Simulation summary

Q: What does r2SCAN+rVV10 give for Ge-doped polar orthorhombic ZrO2 (Pca2₁) with Ge on 6.25% of cation sites ((001) film, -3% biaxial strain, Zr30Ge2O64 SQS cell, single domain, axis 1 = long axis, axis 3 ∥ P (fluorite reference)) (remark: not checked against measurements)?
A: The piezoelectric coefficient e33 is -0.92 C m⁻², the piezoelectric coefficient e31 is -1.17 C m⁻², the piezoelectric coefficient e32 is -2.57 C m⁻², the piezoelectric coefficient e15 is -0.07 C m⁻² and the piezoelectric coefficient e24 is 0.95 C m⁻².